Computed values

We ran r²SCAN on MgZnO2 (Pmc21) with 12.5% of the Zn sites occupied by Al (2.6×10²¹ cm⁻³) (chemically ordered alloy, periodic neutral impurities, r2SCAN lattice of the undoped host) (remark: not checked against measurements) and found that its mean lattice strain Δa/a on cell relaxation is 0.050 %, its relative change in the a lattice constant if the cell were allowed to relax is -0.021 %, its linear strain along b after variable-cell relaxation is -0.022 %, its (c − c₀)/c₀ expected on cell optimisation is 0.192 %, its linear lattice dilation per unit dopant density is 0.19 Å3 and its theoretical band gap change due to dopant-induced lattice strain alone is -0.007 eV.

We ran r²SCAN on P6_3mc ZnO with a substitutional Nb_Zn concentration of 5.9×10²⁰ cm⁻³ (1.39% of Zn sites) (periodic array of neutral dopants, at the undoped r2SCAN lattice, site symmetry m) (remark: not checked against measurements; another form is close in energy, and other methods may prefer it) and found that its mean lattice strain Δa/a on cell relaxation is 0.228 %, its (c − c₀)/c₀ expected on cell optimisation is -0.064 %, its in-plane lattice strain (⊥ c) on relaxing the cell is 0.374 %, its linear lattice dilation per unit dopant density is 3.88 Å3 and its theoretical band gap change due to dopant-induced lattice strain alone is -0.005 eV.

When anatase TiO2 (I41/amd) with a 3.12% W fraction on the Ti sublattice (9.1×10²⁰ cm⁻³) (periodically repeated neutral dopants, lattice constants fixed at the undoped r2SCAN values) is calculated with r²SCAN (remark: not checked against measurements), the mean lattice strain Δa/a on cell relaxation is 0.110 %, the (c − c₀)/c₀ expected on cell optimisation is -0.386 %, the in-plane lattice strain (⊥ c) on relaxing the cell is 0.359 %, the linear lattice dilation per unit dopant density is 1.21 Å3 and the theoretical band gap change due to dopant-induced lattice strain alone is -0.034 eV.

When InSb:Sn (F-43m, N_Sn = 4.5×10²⁰ cm⁻³, 3.12% of In sites) (ordered neutral dopants, lattice constants fixed at pristine r2SCAN+rVV10 values) is calculated with r²SCAN (remark: not checked against measurements; rough, as the carriers share unlike valleys), the mean lattice strain Δa/a on cell relaxation is 0.167 %, the linear lattice dilation per unit dopant density is 3.70 Å3 and the theoretical band gap change due to dopant-induced lattice strain alone is -0.030 eV.

We ran r²SCAN on GaAs:P (F-43m, [P] = 1.4×10²¹ cm⁻³, 6.25% of the As sublattice) (periodically repeated neutral dopants, lattice constants fixed at the undoped r2SCAN values) and found that its mean lattice strain Δa/a on cell relaxation is -0.247 % and its linear lattice dilation per unit dopant density is -1.80 Å3.

We ran r²SCAN on wurtzite CdSe (P63mc) with Br on 2.78% of the Se sites (4.9×10²⁰ cm⁻³) (periodic array of neutral dopants, at the undoped r2SCAN+rVV10 lattice) (remark: not checked against measurements) and found that its mean lattice strain Δa/a on cell relaxation is 0.280 %, its (c − c₀)/c₀ expected on cell optimisation is 0.363 %, its in-plane lattice strain (⊥ c) on relaxing the cell is 0.239 %, its linear lattice dilation per unit dopant density is 5.74 Å3 and its theoretical band gap change due to dopant-induced lattice strain alone is -0.022 eV.

We ran r²SCAN+rVV10 on P3̅m1 HfS2 with Ta at 1.7×10²¹ cm⁻³ on 11.1% of Hf sites (bulk layered phase, periodic dopants (q = 0), cell fixed to the undoped r2SCAN+rVV10 lattice) (remark: not checked against measurements) and found that its mean lattice strain Δa/a on cell relaxation is -0.505 %, its (c − c₀)/c₀ expected on cell optimisation is 0.073 %, its in-plane lattice strain (⊥ c) on relaxing the cell is -0.793 %, its linear lattice dilation per unit dopant density is -3.05 Å3 and its theoretical band gap change due to dopant-induced lattice strain alone is -0.051 eV.